DFT (r2SCAN) run on MAX-phase V2CGe, +2.25% shear strain between [1-100] and [11-20] finished: phonon-limited resistivity at 300 K = 28.3 μΩ cm; vs observed: unstrained V2CGe (P63/mmc): resistivity = 36 μΩ cm (300 K)
DFT (r2SCAN) run on tetragonal CaZn4 (I4/mmm, tetragonal), on the lattice of CaAl4 finished: phonon-limited resistivity at 300 K = 20.5 μΩ cm
DFT (r2SCAN) run on ZnPtPd2 (P4/mmm) finished: phonon-limited resistivity at 300 K = 13.8 μΩ cm
DFT (r2SCAN) run on tetragonal PtCuAg2 (P4mm, tetragonal) finished: phonon-limited resistivity at 300 K = 3.6 μΩ cm
DFT-PBEsol run on orthorhombic Sr2GaSi (Amm2, orthorhombic) (remark: doubtful) finished: phonon-limited resistivity at 300 K = 80.3 μΩ cm
DFT-PBEsol run on rhombohedral LaNi2Mg (R-3m, rhombohedral), on the lattice of LaNi2In finished: phonon-limited resistivity at 300 K = 27.9 μΩ cm
DFT-PBEsol run on WC-type NbN (P-6m2), +4.5% shear strain between [11-20] and [1-100] (remark: doubtful) finished: phonon-limited resistivity at 300 K = 21.3 μΩ cm; vs observed: unstrained NbN (cubic, Fm-3m): resistivity = 58 μΩ cm
DFT-PBEsol run on rhombohedral Ti2CGe (R3m, rhombohedral) finished: phonon-limited resistivity at 300 K = 16.3 μΩ cm; vs observed: Ti2CGe (211 MAX phase, P63/mmc): resistivity = 30 μΩ cm (300 K)